Simulation summary

One impact of a neutral 50 eV Ar atom on bare Mo(110) surface (55° off-normal incidence, aimed along a line 1.26 Å from one top-layer Mo atom and 1.00 Å from another, substrate temperature 0 K, depths relative to the highest substrate atom, negative above it) was studied in r²SCAN molecular dynamics (remark: one trajectory, not a mean), where its instantaneous projectile kinetic energy (t = 26 fs) equals 47.79 eV, its instantaneous projectile kinetic energy (t = 30.4 fs) equals 42.96 eV, its instantaneous projectile kinetic energy (t = 40.1 fs) equals 34.95 eV, its instantaneous projectile kinetic energy (t = 45.5 fs) equals 22.02 eV, its instantaneous projectile kinetic energy (t = 51.7 fs) equals 27.10 eV and its instantaneous projectile kinetic energy (t = 68.1 fs) equals 30.13 eV.
One impact of a neutral 25 eV Cl atom on monolayer MoS2 (normally incident, aimed 1.44 Å from one top-layer S atom and 1.89 Å from another, substrate temperature 0 K, depths relative to the highest substrate atom, negative above it) was studied in r²SCAN molecular dynamics (remark: the total energy wasn't well conserved; one trajectory, not a mean), where its instantaneous projectile kinetic energy (t = 0.8 fs) equals 25.28 eV, its instantaneous projectile kinetic energy (t = 6.1 fs) equals 25.43 eV, its instantaneous projectile kinetic energy (t = 11.5 fs) equals 25.39 eV, its instantaneous projectile kinetic energy (t = 16.9 fs) equals 24.01 eV, its instantaneous projectile kinetic energy (t = 22.6 fs) equals 18.35 eV and its instantaneous projectile kinetic energy (t = 25.5 fs) equals 14.11 eV.
Within r²SCAN molecular dynamics, one impact of a neutral 25 eV Ar atom on α-cristobalite SiO2(101) bearing 4.9 single silanols per nm² plus 2.5 added HCl per nm² (incident along the normal, on a line that passes 1.64 Å from O 0.3 Å below the top and 1.97 Å from H at the top, slab at 0 K, depths below the host's highest atom, negative above it) (remark: the total energy wasn't well conserved; one trajectory, not a mean) is found to have an instantaneous projectile kinetic energy (t = 427.7 fs) of 0.66 eV.
One impact of a neutral 25 eV Ar atom on bare Ru(0001) (incident along the normal, on a line that passes 1.49 Å from Ru at the top and 1.54 Å from Ru at the top, slab at 0 K, depths below the host's highest atom, negative above it) was studied in r²SCAN molecular dynamics (remark: one trajectory, not a mean), where its instantaneous projectile kinetic energy (t = 1.2 fs) equals 25.03 eV, its instantaneous projectile kinetic energy (t = 7.1 fs) equals 24.96 eV, its instantaneous projectile kinetic energy (t = 13 fs) equals 24.59 eV, its instantaneous projectile kinetic energy (t = 19 fs) equals 23.14 eV, its instantaneous projectile kinetic energy (t = 25.4 fs) equals 17.57 eV and its instantaneous projectile kinetic energy (t = 31.9 fs) equals 7.26 eV.